Computed values

| crystal | space group | case | theory | result |
|---|---|---|---|---|
| Li2SnSe3 | #9 | Li hopping between interstitial positions, ion charge: 1, path: the easiest | HSE06 on a learned potential's paths | migration barrier 0.31 eV |
| GaAs | - | vacancy-assisted diffusion of substitutional Fe on Ga sites, triply negative, unpaired electrons: 5 | HSE06 | migration energy (E_m) for three-dimensional transport 2.01 eV |